DFT results

We ran r2SCAN on the Ba-Ag-Ga compound Ba<sub>3</sub>Ag<sub>9</sub>Ga<sub>2</sub> (Immm, #71) and found that its 400–700 nm absorption cross section per volume of a sphere in water in the small-particle limit is 27 μm²/μm³ and its 700–1350 nm absorption cross section per volume of a sphere in water in the small-particle limit is 5.1 μm²/μm³.
When the Mg-Rh-Sn compound Mg<sub>3</sub>RhSn (Cmcm, #63) is calculated with r2SCAN, the ħω_p (intraband, unscreened) is 4.47 eV, the smallest eigenvalue of the unscreened plasma frequency tensor is 3.69 eV, the lowest plasmon energy is 13.55 eV, the α<sub>s</sub> (opaque sample) is 41 %, the visible light transmittance of a 10 nm film is 22 % and the width of the photon-energy range with hyperbolic dispersion is 0.00 eV.